With PET-OMat-S+D3(BJ) (machine-learned potential), we obtain for AuSi2P3 (Imm2) a lowest optical phonon frequency at Γ (imaginary shown as negative) of 68.54 1/cm, a directionally averaged lattice thermal conductivity κL at room temperature of 9.165 W/m-K and an orientation-averaged phonon thermal conductivity at room temperature for isotopically pure material of 9.227 W/m-K. With r2SCAN+D4, we obtain for CsCuSe (Cmcm) (uniaxial strain ε = +2.4% along [100]) a lowest optical phonon frequency at Γ (imaginary shown as negative) of 20.98 1/cm, an ε∞ (isotropic average) of 4.076 and a mean long-wavelength refractive index of 2.019. With MACE-MPA-0 (machine-learned potential), we obtain for K2AcLaS4 (P2/m) a lowest optical phonon frequency at Γ (imaginary shown as negative) of 60.19 1/cm. With optPBE-vdW, we obtain for CaAu2Si2 (I4/mmm) a lowest optical phonon frequency at Γ (imaginary shown as negative) of 39.15 1/cm.